[DFT (r2SCAN)] Al5P3Se3 in Pmm2: mean polar LO phonon energy = 45 meV
[r2SCAN+rVV10 and r2SCAN] ordered SrSe0.5S0.5 in R-3m: mean polar LO phonon energy = 31 meV
[r2SCAN+rVV10 and r2SCAN] Ag2MgSnSe4 in I-42m: mean polar LO phonon energy = 27 meV
[r2SCAN+rVV10 and r2SCAN] ordered Ba0.25Ca0.75Te in P6_3/mmc: mean polar LO phonon energy = 25 meV